Brittle cleavage along a (111) sheet of Bi solutes occupying Cu lattice sites in Cu (Fm3̄m) (2.01 Bi per nm² or 1 per 9 primitive cells of the plane, neutral cell, cut between atomic planes 2.06 Å apart, with Bi on the relaxed surface after cleaving) was studied in r2SCAN, where its Bader charge of Bi equals 0.07 e, its shortest Bi-Cu distance equals 2.742 Å and its height of Bi above the outermost host atom equals 1.00 Å.
Bi migration by the vacancy mechanism in PtAl2 (Fm-3m) (on Al's site, paired with a vacancy of Al) was studied in r2SCAN, where its Bader charge of Bi (at the transition state) equals 0.33 e, its magnetic moment of Bi (at the transition state) equals 0 μB, its relaxation volume (at the transition state) equals 8.1 Å³, its shortest Bi-Pt distance (at the transition state) equals 2.69 Å and its shortest Bi-Al distance (at the transition state) equals 3.02 Å.
Within r2SCAN on r2SCAN+rVV10 geometries, a Bi atom (in C6H18BiClSbSi2; bonded to Cl and Sb, and to O of the surface) of the adsorbed product of the step O-BiCl2* + Sb(SiMe3)3 → O-BiCl(Sb(SiMe3)2)* + SiMe3Cl (earlier: BiCl3 binds at O-H and loses Cl as HCl) on α-cristobalite SiO₂(101) with 4.9 Q³ silanols/nm² (coverage 0.61 per nm²) (remark: the product may have lower forms) is found to have a Bader charge of Bi (ground state) of 1.36 e.
Bi substituting for N (Bi_N) in tungsten nitride WN (Pm3̄m) was studied in r2SCAN, where its Bader charge of Bi equals 0.95 e, its magnetic moment of Bi equals 0 μB, its relaxation volume equals 18.8 Å³, its shortest Bi-N distance equals 2.24 Å and its shortest Bi-W distance equals 2.76 Å.
Bi substituting for C (Bi_C) in niobium carbide NbC (Fm3̄m) was studied in r2SCAN, where its Bader charge of Bi equals -0.60 e, its magnetic moment of Bi equals 0 μB, its relaxation volume equals 22.9 Å³, its shortest Bi-Nb distance equals 2.57 Å and its shortest Bi-C distance equals 3.19 Å.
Within r2SCAN, Bi migration by the vacancy mechanism in NiAl (Pm-3m) (on Al's site, paired with a vacancy of Al) (remark: in the lowest pair an atom of Ni has filled the Al vacancy and left its own site empty) is found to have a Bader charge of Bi (in the lowest state) of -0.06 e, a magnetic moment of Bi (in the lowest state) of 0 μB, a relaxation volume (in the lowest state) of 4.8 Å³, a shortest Bi-Ni distance (in the lowest state) of 2.55 Å and a shortest Bi-Al distance (in the lowest state) of 2.87 Å.
Within r2SCAN, an excess Bi atom in non-crystalline Ru₅₀Zr₅₀ (relaxed from the largest voids, mean over sites) (remark: a learned potential made the glass) is found to have a Bader charge of Bi (at rest) of -0.79 e, a Bader volume of Bi (at rest) of 26.5 Å³, a magnetic moment of Bi (at rest) of 0 μB and a distance from Bi to its nearest atom (at rest) of 2.80 Å.